DFT results

formula, system, method, remark, result
F(ads) on Ir(211) predosed with O to 11.0 atoms per nm², 1.09 nm² cell, rev-vdW-DF2, this method missed its lab check on clean surfaces; the search may have missed a lower arrangement of the layer, E_ad (negative = bound) -3.31 eV; coverage-induced change in adsorption energy from the clean surface (positive if weaker) 0.94 eV
Si (silicon), Li_{Si}, r2SCAN with HSE06 band edges, such peaks were too low in GaN, peak photon energy emitted if hole capture by the -1 charge state is radiative 0.61 eV
clean Ru(0001), "C atom (in C6H5S; bonded to H and 2 C) of reacted PhSH (split into C6H5S (on Ru) and H (on Ru)), coverage 0.99 per nm²", r2SCAN ΔSCF on r2SCAN+rVV10 geometries, "its lab check passed, but had no case like this; other products may be lower", C 1s core-level binding energy relative to E_F (calibrated against one experimental peak) 284.50 eV
monoclinic gallia, "C_{Ga}, tetrahedral Ga site, charge +1, C relaxed off the site, no free-carrier scattering, averaged over directions", r2SCAN + T-matrix and Boltzmann transport, this method missed its lab check on dopants that give free carriers; the defect's scattering is probably a little low, defect concentration n_d that lowers κ_L by 10% at room temperature 4.2e+19 per cm³; defect concentration n_d that lowers κ_L by 50% at room temperature 6.8e+20 per cm³
gaseous YF, name: yttrium monofluoride, binary-encounter-Bethe (BEB) theory on Hartree-Fock orbitals with an ωB97M-V threshold, not checked against measurements; Hartree-Fock's electronic state may differ from DFT's, total electron impact ionisation cross-section at 50 eV 6.46 Å²; total electron impact ionisation cross-section at 70 eV 6.34 Å²; total electron impact ionisation cross-section at 100 eV 5.92 Å²; total electron impact ionisation cross-section at 200 eV 4.58 Å²; total electron impact ionisation cross-section at 500 eV 2.71 Å²; total electron impact ionisation cross-section at 1000 eV 1.65 Å²
the gas-phase dissociative electron attachment e⁻ + MoF5 → MoF4⁻ + F, -, CCSD(T)//ωB97X-D3(BJ), not checked against measurements; some of this molecule's thresholds have a large triples correction, thermochemical onset at 0 K 1.47 eV
[Al(H₂NSO₃)(H₂O)₅]²⁺ in aqueous solution, "octahedral, singlet, ligand bound by 1 sulfuryl O; ligand, in any protonation state: sulfamate", B3LYP-D4/C-PCM with no outer waters, -, O–H bond length of the H with the most positive partial charge 0.973 Å; zero-point energy correction 447.2 kJ mol⁻¹; CN(Al) 6
wurtzite CoO(0001) with 5.7 bridging OH per nm² (a model of native cobalt oxide), "reaction HfCl4 → HfCl3* + Cl* at a full inhibitor layer of butanethiol (bound by BuSH + OH* → C4H9S* + H2O; 5.7 per nm²), less one molecule per cell,, 1.40 nm² cell", rev-vdW-DF2//r2SCAN+rVV10, "not checked against measurements; from a constrained structure, not a true saddle; the top may be a constrained point on the way into the layer; this method nearly closes the oxide's gap", "TS energy relative to separated reactants 0.64 eV; change in transition-state energy on inhibition, inhibited minus uninhibited, most favourable site on each surface 2.98 eV"